DFT results

A neutral Se vacancy defect (Vac_{Se}) in NbS3SeSn (No. 156) (24-atom cell, μi = μi(pure element)) was studied in PBE+D3(BJ), where its energy of formation equals 2.24 eV.